Computed values

Crystal; Space group; Case; Functional; Result
trigonal VMo3Ga2C2; P3m1; (11-20) surface plane, 6.0-Å-thick slab; HSE06; vacuum work function 3.8 eV
Y2AuZn3Ga4; C222; Cd substituting for Ga (site 1 of 3), 1 in 12; r2SCAN; substitution energy 0.4 eV